Computed values

InGaZnO4 in a low-density amorphous state at 5.24 g/cm³, O atom (bonded to 2 Ga and 1 Zn; to 1 In, 2 Ga and 1 Zn without the defect; 3.11 Å from the defect) at an O vacancy holding one H (charge -1; as H on metal; the missing O was bonded to 2 In and 1 Zn; nearest metals In at 1.6 Å, In at 1.8 Å, Zn at 2.2 Å, Zn at 2.6 Å and In at 3.4 Å) by HSE06 on r²SCAN geometries (remark: such values missed their lab check; a learned potential made the glass; metals trap two of the electrons, and in HSE06 such forms are almost never as stable as charge +1) => ¹⁷O quadrupole coupling C_Q (eQV_zz/h) 4.49 MHz